DFT results

Crystal & Symmetry & Case & Method & Remark & Result \\
\hline
bare TiN(100) slab & - & diethyl sulfide adsorbed, supercell area of 1.16 nm² & RPBE//r2SCAN+rVV10 & not checked against measurements & molecular adsorption energy (negative if bound) 0.05 eV \\
methylated silica glass (SiCOH) with three Si atoms for every two methyl groups (simulation cell Si27C18O45H54) & - & one N2 molecule, diffusion bottleneck in a single cell, its center 1.9 Å from the closest atom of the guest-free glass, closest contact d(N–H) = 2.29 Å & transition-state theory on r2SCAN+rVV10 & not checked against measurements; the glass is a bond-switching model; uncertain by an order of magnitude or more; a real film may be far more permeable & log10(P in mol/m/s/Pa) for the given cell, dilute-gas regime, 25 °C -24.6; log10(P in mol/m/s/Pa) for the given cell, dilute-gas regime, 200 °C -20.9; log10(P in mol/m/s/Pa) for the given cell, dilute-gas regime, 400 °C -19.0 \\
dried a-SiO2 with strained, exposed Si atoms and 1.4 free OH groups per nm² & - & N atom (in C2H6N; bonded to 2 C, and to Si of the surface) of reacted SiH(NMe2)3 (split into C4H13N2Si (on O) and C2H6N (on Si)), areal coverage of 0.69 per square nanometer & r2SCAN on r2SCAN+rVV10 geometries & one small patch, and a learned potential made the glass; the surface is metastable, as it has a lower form; other products may be lower & Q_Bader of N (ground state) -1.59 e; Bader charge on N in the core-hole state, including the charge of the hole -1.34 e; ΔN_Bader of the adsorbate (core-hole state minus ground state, overestimates charge transfer) 0.17 \\
the gas-phase dissociation SiH3(NsBu2) → SiH2(NsBu2) + H & - & - & PBE0-D3(BJ)//ωB97X-D3(BJ) & not checked against measurements & bond dissociation energy (BDE) at 0 K 3.55 eV \\
Si(110) bearing one H per top Si atom, following adsorption of 2.4 HF per nm² & - & cell area 1.25 nm² & rev-vdW-DF2//r2SCAN+rVV10 & a rebuilt layer, which a real surface needn't reach; r2SCAN+rVV10 missed its lab check on level shifts & ΔV_vac relative to the unmodified surface, referenced to the bulk-like potential in the slab interior 0.47 eV \\
the reaction COH* → CO* + H* on Si-terminated tetragonal WSi2(112) & - & - & rev-vdW-DF2 & this method missed its lab check & activation energy from the adsorbed reactant 0.72 eV \\
3C-SiC & F-43m & La on C's site, charge +3, La relaxed off the site & DFT-r2SCAN & - & La off-site displacement Δr 0.90 Å \\
clean (110) facet of Mo & - & reaction [C4H7O]* + Mo(cht)(CO)3 → [C4H7O]Mo(cht)(CO)2* + CO (Mo(cht)(CO)3 = tricarbonyl(cycloheptatriene)molybdenum) at a full inhibitor layer of butanal (bound by butanal → C4H7O* + ½ H2; 5.9 per nm²), less one molecule per cell,, supercell area of 1.54 nm² & r2SCAN+rVV10 & a spectator ligand has slipped on or left its metal; an unconfirmed saddle & Bader charge of the reacting O atom at the transition state -1.20 e; Bader charge of the reacting Mo atom at the transition state 1.51 e; Bader charge of the reacting C atom at the transition state 1.17 e \\
Te(SiMe3)2 adsorbed on bare Cu(111) & - & molecularly adsorbed at 0.67 per nm² & r2SCAN+rVV10 & this method missed its lab check & electronic adsorption energy ΔE_ads, exothermic negative -1.56 eV \\
phosphosilicate glass (P/Si molar ratio 0.125, simulated as Si32P4O74) & - & reaction Si-O + HBr → Si-Br + H-O of one molecule with one Si-O bond, in the transition-state structure for one 1.63 Å bond of the attacked SiO4 unit, selected for a low-energy TS, the leaving O bridging 2 Si at an angle of 127° & r2SCAN+rVV10 & the glass is a bond-switching model & interatomic distance from the attacked Si center to the leaving-group O 1.78 Å; separation between the Si under attack and the incoming molecule's Br 2.81 Å; distance between the Br of the molecule and the transferred H 1.87 Å; internuclear distance r from the migrating H to the leaving-group O 1.06 Å \\
reaction TiCpCl3* + Al* → TiCpCl2* + AlCl* on Al-terminated γ-TiAl(110) & - & - & RPBE//rev-vdW-DF2 & may include the slab's own magnetism & activation energy Ea (reference: reactants adsorbed separately) 0.30 eV \\
underdense amorphous InGaZnO4 of density 4.75 g/cm³ & - & Zn atom (neighbours O at 1.88 and 1.98 Å; H at 1.69 Å; nearest metal In at 2.66 Å; 1.69 Å from the defect) at an O vacancy holding one H (charge -1; as H on metal; the missing O was bonded to 2 In and 1 Zn; nearest metals Zn at 1.8 Å, In at 2.3 Å, In at 2.3 Å, Ga at 3.2 Å and Ga at 3.7 Å) & HSE06 on r2SCAN geometries & such values missed their lab check; a learned potential made the glass; metals trap two of the electrons, and in HSE06 such forms are almost never as stable as charge +1 & C_Q(⁶⁷Zn) 28.9 MHz; EFG asymmetry parameter η 0.86 \\
amorphous indium gallium zinc oxide with an atomic ratio of In:Ga:Zn = 1:4:1 & - & Ga atom (neighbours O at 1.81, 1.81 and 1.87 Å; nearest metal Ga at 3.14 Å; 1.75 Å from the defect) with the most spin in its sphere at an O vacancy (charge +1; the missing O was bonded to 3 Ga; nearest metals Ga at 1.7 Å, Ga at 2.1 Å, Ga at 2.4 Å, Ga at 3.4 Å and In at 3.6 Å) & LAK on r2SCAN geometries & not checked against measurements; a learned potential made the glass; the isotropic part lacks core polarization; this form is never the stable one in HSE06 & A_iso(⁶⁹Ga) 1028 MHz; principal hyperfine parameter Aii(⁶⁹Ga), smallest by absolute value 972 MHz; ⁶⁹Ga hyperfine principal value (intermediate in magnitude) 973 MHz; gallium-69 principal hyperfine parameter A of largest magnitude 1138 MHz \\
Co & Fm-3m, no. 225 & freestanding 0.8-nm-thick (111)-oriented thin film, number of atomic layers N = 4 & DFT-PBEsol & a lower magnetic state may have been missed & largest atomic moment, m_max 1.70 μ_B; lowest signed atom-resolved magnetic moment (positive along the largest moment) 1.63 μ_B; sum of local magnetic moments per 4-atom cell 6.66 μ_B \\
substitutional F at the Ni site 0.5 Å below the Ni/Si-terminated NiSi(111) surface & - & indexed with b < a < c, F off-site after relaxation & r2SCAN+rVV10 on rescaled rev-vdW-DF2 geometries & the same calculation in rev-vdW-DF2 missed its lab check on pure metals; a host atom moved far off its site; metastable, as the impurity lies lower away from the site & substitution energy with F referenced to HF(g) − ½ H2(g) and Ni to ferromagnetic bulk Ni 0.11 eV; energy of segregation from the corresponding site 4.0 Å deep to this site (negative if favorable) -3.15 eV \\
cyclopentadienyl overlayer on NbSi2(10-12) (Si-terminated) & - & A = 1.53 nm² & rev-vdW-DF2 & - & work function Φ at 4.6 nm⁻² 4.17 eV; q_Bader per adsorbate (average, 4.6 nm⁻²) -0.78 e \\
amorphous indium gallium zinc oxide with an atomic ratio of In:Ga:Zn = 1:3:6 & - & O vacancy (charge +1; the missing O was bonded to 1 Ga and 2 Zn; nearest metals Zn at 1.7 Å, Ga at 1.7 Å, Zn at 2.3 Å, Zn at 2.6 Å and Ga at 3.3 Å) & DFT-HSE06 & not checked against measurements; a learned potential made the glass & energy measured from the midpoint of the two neighbouring charge states' energies (never thermodynamically stable if positive) 1.62 eV \\
Si-terminated CoSi2(111) surface with one Si atom at 1.5 Å depth replaced by Sb & - & - & BEEF-vdW on rescaled rev-vdW-DF2 geometries & the same calculation in rev-vdW-DF2 missed its lab check on pure metals; the thin clean slab is slightly more stable with its upper planes slid; metastable, as the impurity lies lower away from the site & substitution energy of Sb for Si (Sb referenced to gas-phase SbH3 minus 3/2 H2, Si to solid Si) 0.37 eV; energy of segregation from the corresponding site 6.1 Å deep to this site (negative if favorable) -0.01 eV \\
H–Ge(100)(2×1) with one Ge–H bond per dimer atom & - & band of the symmetric C-H stretch of CH3 bonded to N (the lower in wavenumber of 2 such; 2 modes per cell) at the reacting site after the step Ge-H* + Hf(NEtMe)4 → Ge-Hf(NEtMe)3* + HNEtMe, simulation cell of 1.3 nm² & DFT-PBEsol & the product may have lower forms & harmonic freq. (intensity-weighted avg.) 2825 cm-1 \\
O atom transfer from adsorbed CH3CH(O)CHN(CH2)CH2 to the Si-terminated NiSi2(111) surface, leaving CH3CHCHN(CH2)CH2* & - & - & harmonic transition-state theory on r2SCAN+rVV10//rev-vdW-DF2 & the same calculation in rev-vdW-DF2 missed its lab check on barriers; a lower minimum than the products' lies just after the saddle & log10 of the reverse rate coefficient in s⁻¹ per surface site at 300 °C, for unit coverages of the reacting species 4.2 \\
beta-Si3N4 & P6_3/m, no. 176 & Va_N-H_i, charge -1, spin 1/2, on the N site with 3 Si at a mean 1.74 Å, about C1 symmetry, nucleus: Si with 4 N at 1.73 to 1.74 Å, 3.08 Å from the atom with the most spin & r2SCAN on HSE06 geometries & this charge is never the stable one & atomic spin population (Voronoi partitioning) 0.016 electrons \\
isolated system of one neutral manganese atom and one neutral bromine atom & - & ΔE = E_pair − ΣE_atom, lowest electronic state identified & scalar-relativistic r2SCAN & not checked against measurements & interatomic potential energy U(r) at r = 0.25 Å 9145.3 eV; interatomic potential energy U(r) at r = 0.3 Å 5998.8 eV; interatomic potential energy U(r) at r = 0.35 Å 4098.7 eV; interatomic potential energy U(r) at r = 0.4 Å 2781.0 eV; interatomic potential energy U(r) at r = 0.45 Å 1950.9 eV; interatomic potential energy U(r) at r = 0.5 Å 1416.6 eV \\
HF-mediated Ga–P bond scission in the GaP model cluster Ga(OH)2(H2O)-PH2 in water & - & 1 further explicit water, etchant at 1 mol/L, a path on which the metal first binds the new group & DLPNO-CCSD(T)/CBS//B3LYP-D4 plus ωB97M-V/SMD solvation & this method missed its lab check; in ωB97M-V/SMD it lies below a neighboring minimum, so is no barrier from that side; includes the metal's uptake of water; the metal may hold too few waters & TS3 free energy vs. free reactants (Ga-P bond rupture, 25 °C) -7.6 kJ mol⁻¹ \\
(-111) facet of monoclinic HfO2 hydroxylated to 2.3 terminal and 2.3 bridging OH sites per nm² & - & band of the O-H stretch of hydrogen-bonded OH bonded to two Hf (the lower in wavenumber of 2 such; one mode per cell) at the reacting site after the step O-H* + HfI4 → O-HfI3* + HI, simulation cell of 1.3 nm² & r2SCAN+rVV10 & such values missed their lab check in r2SCAN+rVV10; the product may have lower forms; rough for a hydrogen-bonded group & anharmonic wavenumber estimated from a Morse potential 2642 cm-1 \\